Simulation summary

When Pd(PF3)(g) + e⁻ → Pd(g) + PF3⁻(g) is calculated with B2GP-PLYP-D3(BJ)//ωB97X-D3(BJ) (remark: not checked against measurements), the thermochemical threshold energy at 0 K is 2.45 eV. When the gas-phase dissociative ionization e⁻ + As(SiH3)3 → As(SiH3)2 + SiH3⁺ + 2 e⁻ is calculated with PBE0-D3(BJ)//ωB97X-D3(BJ) (remark: not checked against measurements), the thermochemical threshold energy at 0 K is 11.07 eV.